First-principles data

AlCl6Lu in C2 / DFT (PBEsol) (remark: doubtful) / hole mass (harmonic mean over directions) 1.843 m_e
Br2Cl4Rb2Te in I4/mmm, uniaxially strained by +1.6% along [110] / TASK / computed band gap 3.10 eV